First-principles data

OH-terminated α-cristobalite SiO2(101) with 4.9 single Si-OH groups per nm², band of the O-C stretch of CH3 bonded to O (mixed with the Hf-O stretch of O bonded to C and Hf; the highest in wavenumber of 3 such; one mode per cell) at the reacting site after the step O-H* + Hf(OMe)4 → O-Hf(OMe)3* + MeOH, 1.6 nm² cell / r2SCAN+rVV10 (remark: such values missed their lab check in r2SCAN+rVV10; the product may have lower forms) / harmonic wavenumber: 1213 cm-1 / harmonic wavenumber with D in place of H: 1210 cm-1
gaseous SiF2⁻, doublet, anion of: silicon difluoride / ωB97X-D3(BJ) / harmonic wavenumber (mode 1 of 3 in ascending order): 304 cm-1 / harmonic wavenumber (mode 2 of 3 in ascending order): 680 cm-1 / harmonic wavenumber (mode 3 of 3 in ascending order): 685 cm-1